Simulation summary

| compound | space group | theory | result |
|---|---|---|---|
| TiZn<sub>3</sub> intermetallic | #123 | r2SCAN meta-GGA | density of states within about 0.2 eV of the Fermi level 0.513 states/eV per atom; Drude plasma energy (mean over directions) 5.651 eV; Drude plasma energy (in the basal plane) 5.803 eV; Drude plasma energy (along c) 5.334 eV; resistivity times mean free path, ρλ (mean over directions) 9.736 10⁻¹⁶ Ω m²; resistivity times mean free path, ρλ (in the basal plane) 8.968 10⁻¹⁶ Ω m² |
| RuGa<sub>2</sub>Al<sub>6</sub> intermetallic | #189 | HSE06 hybrid DFT | density of states within about 0.2 eV of the Fermi level 0.209 states/eV per atom; shear modulus (Hill average) 60.77 GPa; Young's modulus (Hill average) 151.6 GPa; elastic constant C11 213.1 GPa; elastic constant C12 72.98 GPa; elastic constant C13 46.11 GPa |
| Ti<sub>2</sub>W intermetallic | #139 | r2SCAN+SOC | density of states within about 0.2 eV of the Fermi level 1.584 states/eV per atom; mean Fermi velocity 2.662 10⁵ m/s |
| NbTiPd<sub>2</sub>Cu<sub>2</sub>Al<sub>2</sub> | #115 | vdW-DF-C09 | density of states within about 0.2 eV of the Fermi level 0.334 states/eV per atom |